First-principles data

crystal; symmetry; theory; magnetic moment [μB per atom]
Au2SbAsTe2; P21/c; r2SCAN+rVV10; 0.00